{"formula": "Cl atom elimination from GeCl₃(NH₂) upon gas-phase electron capture to leave the GeCl₂(NH₂)⁻ anion", "xc": "ωB97M-V//ωB97X-D3(BJ)", "remark": "not checked against measurements", "thermochemical threshold at 0 K [eV]": 0.71}